Nd3WCr2B12 (Cmmm), (011) surface | DFT-r2SCAN | specific surface energy: 2.38 J/m2